First-principles data

Compound  Symmetry  Case  Method  Remark  Result
La3Tl  Pm-3m  (211) face  DFT-r2SCAN  -  surface formation energy 0.86 J/m²
HoPdGa4  Cmcm  ion: H, by: interstitial, directions: 1  a learned potential (on structures that it relaxed and DFT didn't)  -  lowest barrier to long-range interstitial H migration from a machine-learned interatomic potential 0.15 eV
Ba4Nb2O9  P321  -  HSEsol  -  total magnetic moment per atom 0.00 Bohr magnetons per atom
rock-salt ScAs  -  -  DFT-PBEsol  -  bulk modulus K 93 GPa
ordered Hf0.5Zr0.5O2  P21  (111) face  r²SCAN+rVV10  -  surface formation energy 1.62 J/m²
antiperovskite La3InO  Pm-3m  (110) face  DFT-r2SCAN  -  surface formation energy 1.10 J/m²
Au4Al  P213  -  DFT-r2SCAN  -  total magnetic moment per atom 0.00 Bohr magnetons per atom
AgCuCdSiS4  Pc  -  DFT-r2SCAN  -  density ρ 4.42 g/cc; decomposition energy (negative if stable) -2 meV/atom; cohesive energy per atom 3.65 eV per atom
trigonal Te  -  -  the study of doping limits (r²SCAN+rVV10, against HSE06's band edges)  -  E_C − E_F at the n-type doping limit -0.128 eV; p-type pinning level E_pin − E_VBM -0.62 eV
GeNb2O6  C2/c  -  DFT-HSE06  -  calculated minimum direct band gap 2.95 eV; calculated band gap including spin-orbit coupling 2.88 eV; density ρ 5.18 g/cc; decomposition energy (negative if stable) 38 meV/atom
ZrSnO4  Cmmm  Pb on Sn's site  r²SCAN, against HSE06's band edges  -  position of the defect's donor level below E_CBM 3.63 eV; acceptor CTL w.r.t. VBM 3.18 eV; ionization energy of the deepest defect level, measured from the nearer band edge 0.71 eV
CuV5O12  C2/m  -  DFT-r2SCAN  -  formation energy from the elements -2.34 eV per atom
CaPdIn  P-62m  -  DFT-r2SCAN  -  formation energy from the elements -0.75 eV per atom
In2SnSe  I-42d  -  r²SCAN+rVV10  -  density ρ 5.45 g/cc; decomposition energy (negative if stable) 54 meV/atom; cohesive energy per atom 3.15 eV per atom; density of states at the Fermi level 0.00 per eV per atom
NdRuAsO  P4/nmm  -  DFT-r2SCAN  -  contribution of {001} to the surface area of the equilibrium crystal shape (ECS) 5.4 %
Cu8As  Cmcm  -  DFT-r2SCAN  -  formation energy from the elements 0.04 eV per atom
B2 CoAl  Pm-3m  (110) face  DFT-r2SCAN  on (110), next to Co  r2SCAN CH4(g) dissociative chemisorption barrier 0.816 eV; E_TS for CH4 dissociation in r2SCAN 0.82 eV
Cd2SnSiP4  I-4  -  a search for surface states (r²SCAN)  may differ on a face or cut of like energy  calculated band gap narrowing due to unoccupied surface states 0.48 eV; calculated extent of occupied surface states into the band gap 0.00 eV; calculated total in-gap energy width of surface states 0.48 eV
GeAsTe2  P4/mmm  Ne in an interstitial position  r²SCAN+rVV10  -  Ne binding energy (one added atom) -1.58 eV; ΔV on adding one Ne atom 77.4 Å3; net cell magnetic moment change ΔM for one added Ne atom 0.00 Bohr magnetons
SiS  Cmc21  (010) face  band alignment in G0W0 (on r²SCAN's bands)  -  IP (G0W0) 5.80 eV; EA (G0W0) 4.66 eV; E_CBM − E(H⁺/H₂) at pH 7 (G0W0, vacuum energy scale) -0.64 eV; G0W0 driving force for oxygen evolution at pH 7 0.54 eV; lower of the G0W0 driving forces for HER and OER on the most stable facet at pH 7 -0.64 eV
Fe11Pt5  P4/mmm  (201) face  DFT-r2SCAN  -  surface formation energy 2.15 J/m²
Bi7Cu16HfO32  C2  -  r²SCAN+U  the magnetic order is undecided  largest atomic magnetic moment 0.63 Bohr magnetons; magnetic polarization J 0.09 T; magnitude of the spin polarization at the Fermi level 92 %; energy change from FM to the most stable non-FM ordering -5 meV per magnetic atom
Nb5N6  P63/mcm  dilute Ag solute  DFT-r2SCAN  -  silver heat of solution 2.49 eV; Ag dissolution enthalpy under solute-saturated conditions 2.49 eV; lattice volume change per dissolved silver atom 3.9 Å3
In2SnTe4  I-4  -  DFT-HSE06  -  calculated minimum direct band gap 1.19 eV